Within PET-OMat-S (machine-learned potential), OsCoSb₄ (#10) is found to have a ΔHf of -0.07 eV per atom.
La₆Ag₂SiGeS₁₄ (#143) was studied in SCAN, where its electron effective mass m* equals 0.98 m0.